DFT results

| crystal | space group | system | functional | remark | result |
|---|---|---|---|---|---|
| HfSiO$_{4}$ on (001)-oriented Si | - | Si atom (bonded to 1 O at 1.65 Å and 2 Si at 2.32 to 2.33 Å; 0.0 Å from the defect's centre; 0.6 Å into the Si from the interface) at a Si dangling bond (backed by two Si and one O) (charge 0; spin moment 1 μB; 0.6 Å into the Si from the interface) in a stack | HSE | one small model of the interface | intrinsic-atomic-orbital (IAO) charge of Si (ground state) 0.51 e |
| IGZO | P2/m | nearest-neighbor H$_{\mathrm{i}}$–Vac$_{\mathrm{In}}$ pair, cation-ordered structure, In site coordinated by 6 O, average distance 2.19 Å, total magnetic moment 1 μB for q = +1 and 0 μB for q = 0 | r²SCAN + one-dimensional multiphonon theory with HSE06 coupling | one charge is never the lowest (negative U); the spin is unsure; such values missed their lab check badly, and real capture can be far faster | direct multiphonon capture cross-section at 300 K (electron capture at charge +1) 4.2e-14 cm² |
| silicon | - | nearest-neighbor As$_{\mathrm{Si}}$–As$_{\mathrm{Si}}$ pair, M$_{tot}$ = 0 μ_B at q = +2, M$_{tot}$ = 1 μ_B at q = +1 | r²SCAN | the pair isn't bound at some charges; from an extrapolated curve; such barriers missed their lab check, and real ones can be far lower | classical capture barrier from the configuration-coordinate curves (hole capture at charge +1) 0.01 eV |
| ferroelectric orthorhombic hafnia | - | nearest-neighbor Zr$_{\mathrm{Hf}}$–Ta$_{\mathrm{Hf}}$ pair, q = 0, S = 1/2, approximately C1 symmetry | r²SCAN on HSE06 geometries | the electron may be partly the host's own | net spin on all the Hf atoms 0.07 electrons; net spin on all the O atoms 0.23 electrons; net spin on all the Ta atoms 0.66 electrons; net spin on all the Zr atoms 0.03 electrons |
| the reaction Br2* → 2 Br* on Mo/Si-terminated tetragonal MoSi2(110) | - | - | harmonic transition-state theory on r²SCAN+rVV10//rev-vdW-DF2 | the same calculation in rev-vdW-DF2 missed its lab check on barriers; no saddle, as the path falls straight to the products; a reactant or product has no intact minimum | log10 of the backward rate constant in s⁻¹ (300 °C, per site at unit coverages) -11.0 |
| interstitial Co in densified vitreous SiO$_{2}$ | - | q = +1 e, averaged over the simulation cells | r²SCAN | the glass is a bond-switching model | Bader charge of Co (at the transition state of migration) 0.82 e; net spin moment (at the transition state of migration) 2 μB; distance from Co to its nearest atom (at the transition state of migration) 2.06 Å; strain energy of the glass (at the transition state of migration) 0.48 eV |
| TiN(111), with a full layer of NH in the places of the next N | - | N atom (bonded to N and 3 Ti of the surface) of adsorbed atomic N, coverage 1.08 per nm² | PBEsol ΔSCF on r²SCAN+rVV10 geometries | not checked against measurements; an idealized termination; a bond of the surface opens | core-level N 1s binding-energy shift (relative to N bonded to 3 H in gaseous NH3, after adding the adsorbate-free surface's work function) -5.32 eV |
| the reaction Co(CH3C(O)CHC(CH2)O)(acac)2* → Co(acac)2* + CH3C(O)CHC(CH2)O* on Co(0001) | - | acac: acetylacetonate | r²SCAN+rVV10//rev-vdW-DF2 | this method puts whole depositions too far uphill; its magnetic state may differ from rev-vdW-DF2's | reaction energy (each species adsorbed separately) 0.22 eV |